First-principles data

Task: estimate the r²SCAN result for a Ga atom (with a share of the trapped electrons; neighbours O at 1.86, 1.90 and 1.98 Å; nearest metal Ga at 2.40 Å; 2.73 Å from the defect) at interstitial H (charge -1; as a hydroxyl; nearest metals Ga at 2.5 Å, Ga at 2.5 Å, Ga at 2.6 Å, Ga at 2.7 Å and Ga at 2.7 Å) in Ga2O3 in the amorphous phase (remark: not checked against measurements; a learned potential made the glass; metals trap two of the electrons, and in HSE06 such forms are almost never as stable as charge +1; includes a lasting rearrangement of the glass; without the cell's charged background, about 0.2 eV higher per unit of positive charge; with the core hole its sign may differ).
Answer: initial-state Ga 1s binding-energy shift (relative to its element's mean in the defect-free film) 0.00 eV and initial-state Ga 1s binding-energy shift (relative to the same atom without the defect) -0.07 eV

Task: estimate the r²SCAN result for a Ga atom (neighbours O at 1.82, 1.83 and 1.84 Å; H at 1.67 Å; nearest metal Ga at 3.18 Å; 1.67 Å from the defect) at an O vacancy holding one H (charge +1; as H on metal; the missing O was bonded to 2 In and 1 Ga; nearest metals Ga at 1.9 Å, In at 2.1 Å, In at 2.5 Å, Ga at 3.3 Å and In at 3.7 Å) in amorphous InGaZnO4 of low density (4.75 g/cm³) (remark: not checked against measurements; a learned potential made the glass; without the cell's charged background, about 0.2 eV higher per unit of positive charge; with the core hole its sign may differ).
Answer: initial-state Ga 1s binding-energy shift (relative to its element's mean in the defect-free film) 0.66 eV and initial-state Ga 1s binding-energy shift (relative to the same atom without the defect) 0.82 eV

Q: What does r²SCAN give for a Ga atom (bonded to 5 O; to 4 O without the defect; 2.24 Å from the defect) at an O vacancy holding one H (charge +1; as H on metal; the missing O was bonded to 3 Ga; nearest metals Ga at 1.7 Å, Ga at 2.0 Å, Ga at 2.2 Å, Ga at 3.5 Å and Ga at 3.5 Å) in a-InGaZnO (In:Ga:Zn = 1:3:2) (remark: not checked against measurements; a learned potential made the glass; without the cell's charged background, about 0.2 eV higher per unit of positive charge; with the core hole its sign may differ)?
A: The initial-state Ga 1s binding-energy shift (relative to its element's mean in the defect-free film) is 0.86 eV and the initial-state Ga 1s binding-energy shift (relative to the same atom without the defect) is 0.45 eV.

Task: estimate the r²SCAN result for a Ga atom (bonded to 4 O; 3.15 Å from the defect) at interstitial H (charge -1; as a hydroxyl; nearest metals In at 2.5 Å, In at 2.6 Å, In at 2.8 Å, Zn at 2.8 Å and Ga at 3.0 Å) in a-InGaZnO (In:Ga:Zn = 1:1:2) (remark: not checked against measurements; a learned potential made the glass; metals trap two of the electrons, and in HSE06 such forms are almost never as stable as charge +1; includes a lasting rearrangement of the glass; without the cell's charged background, about 0.2 eV higher per unit of positive charge; with the core hole its sign may differ).
Answer: initial-state Ga 1s binding-energy shift (relative to its element's mean in the defect-free film) -0.25 eV and initial-state Ga 1s binding-energy shift (relative to the same atom without the defect) 0.18 eV